With ωB97M-V//PBE0-D3(BJ), we obtain for the gas-phase reaction WBr5 + NH3 → WBr4(NH2) + HBr (remark: not checked against measurements; spin-orbit coupling is treated only roughly) a reaction enthalpy change, ΔH_rxn (298 K) of -14.5 kJ/mol, a reaction free energy at 298 K and 1 bar of -15 kJ/mol, a reaction free energy at 500 K and 1 bar of -16 kJ/mol and a reaction free energy at 700 K and 1 bar of -18 kJ/mol.
With PBE0-D3(BJ), we obtain for the gas-phase reaction WCp2H2 + HF → WCpH2F + CpH (remark: not checked against measurements) a reaction enthalpy change, ΔH_rxn (298 K) of 127.8 kJ/mol and a molar reaction entropy Δ_rS_m at 298 K and 1 bar of 57 J/(mol K).
With PBE0-D3(BJ)//ωB97X-D3(BJ), we obtain for the gas-phase insertion SiH2Cl2 + SiCl2 → SiH2ClSiCl3 an enthalpy change from reactants to products at 298 K of -151.3 kJ/mol.
Calculations on the gas-phase reaction Sc(Me-amd)Cp2 → ScHCp2 + CH3NC(CH3)NCH2 (Me-amd: N,N'-dimethylacetamidinate) with RPBE//PBE0-D3(BJ) (remark: not checked against measurements) yield a molar enthalpy of reaction at 298 K of 252.2 kJ/mol.
Calculations on the gas-phase silylation RuCl2(CO)3 + Si2H6 → Ru(SiH3)Cl(CO)3 + SiH3Cl with CCSD(T)//ωB97X-D3(BJ) (remark: not checked against measurements) yield an enthalpy change from reactants to products at 298 K of -132.4 kJ/mol.
With CCSD(T)//PBE0-D3(BJ), we obtain for the gas-phase reaction CH3NHCN → CH3 + NHCN (remark: the program warned about an electronic state) a molar enthalpy of reaction at 298 K of 319.6 kJ/mol.
With rev-vdW-DF2//PBE0-D3(BJ), we obtain for the gas-phase reaction cyclo[CH(SiH3)CHCHCHCH] → Cp + SiH3 a molar enthalpy of reaction at 298 K of 283.0 kJ/mol.
Calculations on the gas-phase reaction Sr(acac)2 + H2O → Sr(OH)(acac) + Hacac (acac: acetylacetonato) with CCSD(T)//PBE0-D3(BJ) (remark: not checked against measurements) yield a reaction enthalpy change, ΔH_rxn (298 K) of 130.3 kJ/mol.
Calculations on the gas-phase reaction AlH2(Me-amd) → AlH + HMe-amd (HMe-amd: N,N'-dimethylacetamidine, Me-amd: N,N'-dimethylacetamidinate) with CCSD(T)//PBE0-D3(BJ) (remark: not checked against measurements) yield a molar enthalpy of reaction at 298 K of 304.5 kJ/mol.
With PBE0-D3(BJ), we obtain for the gas-phase reaction Hf(NMe2)3(OMe) → HfH(NMe2)3 + HCHO (remark: not checked against measurements) a reaction enthalpy change, ΔH_rxn (298 K) of 257.1 kJ/mol and a molar reaction entropy Δ_rS_m at 298 K and 1 bar of 140 J/(mol K).
Calculations on the gas-phase reaction Cu(acac)2 → Cu(acac) + acac (acac: acetylacetonate) with optB88-vdW//PBE0-D3(BJ) (remark: not checked against measurements) yield a molar enthalpy of reaction at 298 K of 289.8 kJ/mol.
With PBE0-D3(BJ)//ωB97X-D3(BJ), we obtain for the gas-phase silylation Ir(acac)(cod) + SiH4 → Ir(SiH3)(cod) + Hacac (Hacac: acetylacetone (enol), acac: acetylacetonate, cod: 1,5-cyclooctadiene) (remark: not checked against measurements) an enthalpy change from reactants to products at 298 K of 147.2 kJ/mol.
With CCSD(T)//PBE0-D3(BJ), we obtain for the gas-phase reaction IrCl(PF3)2 + SiH4 → IrH(PF3)2 + SiH3Cl (remark: not checked against measurements) a reaction enthalpy change, ΔH_rxn (298 K) of 48.1 kJ/mol.
With ωB97M(2)//PBE0-D3(BJ), we obtain for the gas-phase reaction Ge(OMe)4 → GeH(OMe)3 + HCHO (remark: not checked against measurements) a reaction enthalpy change, ΔH_rxn (298 K) of 128.5 kJ/mol.
With ωB97M-V//ωB97X-D3(BJ), we obtain for the gas-phase addition MoOCl3 + HCl → Mo(OH)Cl4 (remark: not checked against measurements) an enthalpy change from reactants to products at 298 K of 12.6 kJ/mol, a reaction free energy ΔG at 100 °C and 1 bar of 68.4 kJ/mol, a reaction free energy ΔG at 200 °C and 1 bar of 83.2 kJ/mol, a reaction free energy ΔG at 300 °C and 1 bar of 97.8 kJ/mol and a reaction free energy ΔG at 400 °C and 1 bar of 112.3 kJ/mol.
Calculations on the gas-phase reaction BH2OC(CF3)(CHC(CF3)(O)) → BOC(CF3)(CHC(CF3)(O)) + H2 with r2SCAN-D4//PBE0-D3(BJ) (remark: not checked against measurements) yield a molar enthalpy of reaction at 298 K of 189.5 kJ/mol.